According to r²SCAN, tetragonal CoAu₄Mg₃ [I4/mmm] has a density of states N(E) averaged over approximately EF ± 0.2 eV of 0.750 states/eV per atom, a spin polarization ratio near the Fermi energy of -64.63 % and a maximum site-projected spin moment of 1.969 μ_B.

According to r²SCAN, hexagonal Mg₄IrPtAl₂ [P6̄m2] (+2% isotropic strain within the (0001) plane) has an out-of-plane strain ε⊥ for the (0001) orientation of -1.877 %.

At the LDA level, Ti2PtSe6 [C2/m] (at 3 GPa) shows a density of states N(E) averaged over approximately EF ± 0.2 eV of 0.279 states/eV per atom.

According to GGA-PBEsol, tetragonal BaCa₂GaO₄F [I4/mcm] has a volume of 13.4 Å3/atom.

At the mTASK level, monoclinic Ag₅S₂Cl [C2/m] shows an electron effective mass of 0.32 m₀.

According to GGA-PBEsol, PdS [P63/mmc] has a ρ_calc of 7.314 g/cm^3, an average nearest-neighbour interatomic distance of 2.506 Å, a cell parameter a of 3.584 Å, a lattice parameter c of 5.652 Å and an average S-site bond length (6 nearest neighbors) of 2.506 Å. Measurements on PdS (tetragonal, P42/m) find a density of 6.6 g/cm³ (298.15 K).

According to LDA, tetragonal Ru₂CoPtNi₂ [P4mm] has a formation energy from the elements of 0.07 eV atom⁻¹.

At the r²SCAN level, BaTaNO2 [P4/mmm] shows an electron effective mass of 0.40 m₀.

According to evGW@r²SCAN, rhombohedral RbBrCl₂ [R3̄m] ((0001)-plane biaxial strain: +2%, cell clamped out of plane) has a calculated minimum vertical band gap of 6.605 eV.

At the LMBJ level, monoclinic PbGe₂Cl₆ [C2/m] (-3% strain along [100], no Poisson relaxation) shows an electron effective mass of 0.67 m₀.

At the GGA-PBEsol level, tetragonal ordered InP₀.₈₇₅Sb₀.₁₂₅ [P4̄m2] (remark: without LO-TO splitting) shows an ω_max(Γ) of 327 cm^-1.

At the HSEsol level, monoclinic In₃Ga₃AsP₅ [Pm] shows a calculated minimum vertical band gap of 1.638 eV.